At the r2SCAN level, rhombohedral SrCaAu4Zn2 intermetallic (R-3m) shows a plasma frequency of 5.97 eV, a root-mean-square Fermi velocity of 9.10 ×10⁵ m/s, a figure of merit ρ0λ of 13.7 ×10⁻¹⁶ Ω m², a minimum plasma energy ħω_p of 3.41 eV, an ωp,max of 6.90 eV and a ρλ along the most favorable axis of 10.6 ×10⁻¹⁶ Ω m².